With DD-PBE0 on HSE06 geometries, we obtain for Ta on Ga's site in zinc-blende GaAs (F-43m) (charge 0, spin 1, about Td symmetry, nucleus: As with 3 Ga at 2.46 Å and 1 Ta at 2.52 Å, 2.52 Å from the atom with the most spin, mean of 4 alike) (remark: the isotropic part lacks core polarization) an isotropic part of the ⁷⁵As hyperfine interaction of -39.0 MHz and a b(⁷⁵As) (anisotropic hf term, A∥ = a + 2b) of -2.43 MHz.